{"formula": "rhodium silicide Rh2Si", "sg": "Pnma", "case": "Rh excess of 0.2 at.%", "xc": "r2SCAN + transition-state theory with r2SCAN vibrations", "remark": "this method missed its lab check on diffusion in compounds; a lower path may exist", "local Arrhenius slope at 300 °C, as an activation energy, of the net-transport (not tracer) diffusivity of Rh in the b direction [eV]": 2.81, "log₁₀ of the b-axis Rh diffusivity for net mass transport (not the tracer diffusivity) in cm²/s at 100 °C": -38.5, "log₁₀ of the b-axis Rh diffusivity for net mass transport (not the tracer diffusivity) in cm²/s at 300 °C": -25.3, "log₁₀ of the b-axis Rh diffusivity for net mass transport (not the tracer diffusivity) in cm²/s at 400 °C": -21.6, "frequency factor D_0 of the rhodium net-transport diffusivity (not the tracer value), b-axis direction [cm²/s]": 0.3, "ΔV* for Rh diffusion ∥ b (net transport, not tracer) [atomic volumes]": 0.89}